[PBE+D3(BJ)] monoclinic PtSSe [C2/m], neutral Se vacancy (V_{Se}), 36-site supercell, all Δμ = 0 relative to the elemental phases: E_f = 1.99 eV
[PBE+D3] trigonal GaAl2Sb3 [P3m1], neutral antisite Sb on the Ga sublattice (Sb_{Ga}), 24-site supercell, all Δμ = 0 relative to the elemental phases (remark: doubtful: it includes the strain energy of another functional's geometry): E_f = 1.78 eV
[LDA] orthorhombic LiTiPO5, neutral Li vacancy (V_{Li}), 32-site supercell, all Δμ = 0 relative to the elemental phases: E_f = 5.62 eV
[PBEsol] gallium(II) sulfide, neutral antisite Ga on the S sublattice (Ga_{S}) in a sheet, 36-atom cell, S-rich growth conditions: E_f = 5.00 eV
[LDA] trigonal AuCu2I3 [P3m1], neutral Cu vacancy (V_{Cu}) (site 2 of 4), 36-site supercell, all Δμ = 0 relative to the elemental phases (remark: doubtful: it includes the strain energy of another functional's geometry): E_f = -0.15 eV
[r2SCAN] Be3Ni [I4/mmm], neutral H interstitial, 36-atom cell, Be-rich (remark: doubtful: it includes the strain energy of another functional's geometry): E_f = 0.66 eV
[PBE] rhombohedral ScZnGaO4 [R3m], neutral O vacancy (V_{O}) (next to 1 Ga and 3 Sc), 28-site supercell, all Δμ = 0 relative to the elemental phases (remark: doubtful: it includes the strain energy of another functional's geometry): E_f = 4.67 eV
[PET-OMat-S+D3(BJ) (machine-learned potential)] zincblende beryllium selenide [F-43m], neutral Se vacancy (V_{Se}), 54-atom cell, Be-rich growth conditions: E_f = 3.50 eV
[LDA] trigonal ordered W0.5Mo0.5S0.5Se1.5 [P3m1], neutral antisite S on the W sublattice (S_{W}), 24-site supercell, all Δμ = 0 relative to the elemental phases (remark: doubtful: it includes the strain energy of another functional's geometry): E_f = 4.10 eV
[MACE-MPA-0 (machine-learned potential)] monoclinic ordered PtGe0.25Si0.75 [Pm], neutral Pt vacancy (V_{Pt}) (site 1 of 4), 32-site supercell, all Δμ = 0 relative to the elemental phases: E_f = 1.81 eV
[SevenNet-l3i5 (machine-learned potential)] monoclinic TiSnS4 [P2/m], neutral antisite S on the Sn sublattice (S_{Sn}), 24-site supercell, all Δμ = 0 relative to the elemental phases (remark: doubtful: it includes the strain energy of another functional's geometry): E_f = 2.57 eV
[PBE] rhombohedral ScInAl2O6 [R3], neutral Sc vacancy (V_{Sc}), 40-site supercell, all Δμ = 0 relative to the elemental phases (remark: doubtful: it includes the strain energy of another functional's geometry): E_f = 12.65 eV
[PBE] ScGaO3 [Cm], neutral Cu interstitial, 30-atom cell, from the pure elements: E_f = 3.27 eV
[PBEsol+D3] orthorhombic GaAl6PAs6 [Imm2], neutral Ga self-interstitial (Ga_{i}), 28-site supercell, all Δμ = 0 relative to the elemental phases (remark: doubtful: it includes the strain energy of another functional's geometry): E_f = 2.36 eV
[LDA] rhombohedral magnesium metagermanate [R32], neutral antisite Ge on the Mg sublattice (Ge_{Mg}), 40-site supercell, all Δμ = 0 relative to the elemental phases (remark: doubtful: it includes the strain energy of another functional's geometry): E_f = 4.60 eV
[PBE] rhombohedral ordered Sn0.75Ge0.25Te [R3m], neutral Ge vacancy (V_{Ge}), 32-site supercell, all Δμ = 0 relative to the elemental phases: E_f = 0.75 eV
[AM05] GeSi5N8 [Pm], neutral Si vacancy (site 4 of 5), 28-atom cell, from the pure elements (remark: doubtful: it includes the strain energy of another functional's geometry): E_f = 11.75 eV
[PBE] trigonal GaAl2PAs2 [P3m1], neutral As vacancy (V_{As}) (next to 3 Al and 1 Ga), +1.5% biaxial strain in the (0001) plane of the ordered structure, 24-atom supercell, referenced to the pure elements: E_f = 3.73 eV
[PBE] rhombohedral ordered Mg0.5Zn0.5O [R-3m], neutral O vacancy (V_{O}), 28-site supercell, all Δμ = 0 relative to the elemental phases: E_f = 4.87 eV
[BLYP] orthorhombic lead scandium tantalate [Amm2], neutral Sc self-interstitial (Sc_{i}), 30-site supercell, all Δμ = 0 relative to the elemental phases (remark: doubtful: it includes the strain energy of another functional's geometry): E_f = 1.38 eV
[PBE+D3(BJ)] trigonal ordered Cd0.5Mg0.5Te [P3m1], neutral Mg vacancy (V_{Mg}), 36-site supercell, all Δμ = 0 relative to the elemental phases (remark: doubtful: it includes the strain energy of another functional's geometry): E_f = 3.65 eV
[PBE] tetragonal PdGa5 [I4/mcm], neutral N at an interstitial site (N_{i}), 24-atom cell, Pd-rich growth conditions (remark: doubtful: it includes the strain energy of another functional's geometry): E_f = 1.11 eV
[PET-OMat-S (machine-learned potential)] orthorhombic NbTi3Si4 [Pmmm], neutral Nb vacancy (V_{Nb}), 32-site supercell, all Δμ = 0 relative to the elemental phases: E_f = 1.68 eV
[r2SCAN] BiSbSeTe2, neutral Te vacancy (V_{Te}) (next to 2 Bi and 1 Sb) in a sheet, 20-site supercell, all Δμ = 0 relative to the elemental phases (remark: doubtful: it includes the strain energy of another functional's geometry): E_f = 1.57 eV
[revPBE+D3(BJ)] orthorhombic ordered AlP0.25As0.5Sb0.25 [Pmm2], neutral antisite P on the Sb sublattice (P_{Sb}), 32-site supercell, all Δμ = 0 relative to the elemental phases (remark: doubtful: it includes the strain energy of another functional's geometry): E_f = -0.81 eV
[PBEsol] rhombohedral Zr3C2 [R-3c], neutral Zr vacancy (V_{Zr}), 30-atom cell, C-rich growth conditions: E_f = 4.28 eV
[r2SCAN+rVV10] TiPtSe2Te2 [Pm], neutral Se vacancy (next to 1 Pt and 2 Ti), 24-atom cell, from the pure elements (remark: doubtful: it includes the strain energy of another functional's geometry): E_f = 2.32 eV
[r2SCAN] monoclinic In6PAs4Sb [Pm], neutral In vacancy (V_{In}) (next to 2 As and 2 P), 24-site supercell, all Δμ = 0 relative to the elemental phases (remark: doubtful): E_f = 3.98 eV
[BLYP] trigonal Cd2SnS3 [P-3m1], neutral Ar at an interstitial site (Ar_{i}), 24-site supercell, all Δμ = 0 relative to the elemental phases (remark: doubtful: it includes the strain energy of another functional's geometry): E_f = 5.02 eV
[LDA] delta3-molybdenum mononitride, neutral N vacancy (V_{N}) (site 2 of 2), 32-atom cell, Mo-rich growth conditions: E_f = 0.81 eV
[MACE-MPA-0 (machine-learned potential)] delafossite CuScO2 [R-3m], neutral O vacancy, 28-atom cell, from the pure elements: E_f = 5.15 eV
[AM05] SnSi7 [Amm2], neutral Sn vacancy, 32-atom cell, Sn-rich (remark: doubtful: it includes the strain energy of another functional's geometry): E_f = 2.31 eV